Computed values

Task: estimate the r2SCAN0 result for GdVO4 (I41/amd) (remark: in its own antiferromagnetic order).
Answer: net magnetization 0.0 μB per atom

Task: estimate the BEEF-vdW result for C15 Fe₂Gd (Fd-3m).
Answer: net magnetization 1.1 μB per atom
In experiments on it, the saturation moment per atom is 1.2 μB (C15 Laves (MgCu2 type)).

Q: What does r2SCANh give for FeNdO₃ perovskite (remark: in its own antiferromagnetic order; 4f moments left out)?
A: The net magnetization is 0.0 μB per atom.

Q: What does BLYP give for rocksalt SSm (4f electrons in the valence)?
A: The net magnetization is 3.0 μB per atom.

Task: estimate the r²SCAN result for B2 CoZr.
Answer: net magnetization 0.5 μB per atom

Task: estimate the rev-vdW-DF2 result for La₅Si₃ (I4/mcm).
Answer: net magnetization 0.0 μB per atom

Q: What does PBE give for Heusler Pd₂SnTi?
A: The net magnetization is 0.0 μB per atom.

Q: What does revPBE give for CePt (Cmcm)?
A: The net magnetization is 0.3 μB per atom.

Q: What does BLYP give for spinel CdFe₂O₄ (Fd-3m) (remark: in its own antiferromagnetic order)?
A: The net magnetization is 0.0 μB per atom.

Task: estimate the r2SCAN+rVV10 result for double perovskite Cl₆Cs₂FeNa (remark: in its own antiferromagnetic order).
Answer: net magnetization 0.0 μB per atom

Q: What does LDA give for ε-FeSi (P213)?
A: The net magnetization is 0.0 μB per atom.
Experimentally, FeSi (phase not stated) has a saturation moment per atom of 0.1 μB (5 K, disordered alloy, per Fe atom, magnetisation measurements).

Task: estimate the revPBE result for Sc₅Sn₃ (P6₃/mcm).
Answer: net magnetization 0.0 μB per atom